First-principles data

Calculations on one Ar atom in hydrogenated amorphous silicon carbide (SiC:H) with 42% H (modelled as Si40C44H60) (at one cell's bottleneck, centred 1.6 Å from the nearest atom of the undisturbed glass, closest contact Ar to H 2.02 Å) with r2SCAN on r2SCAN+rVV10 geometries (remark: not checked against measurements; the glass is a bond-switching model) yield a barrier to permeation (highest point of the easiest path through the glass, relative to the free gas) of 1.59 eV and a barrier to diffusion (highest point of the easiest path through the glass, relative to the lowest site) of 1.30 eV.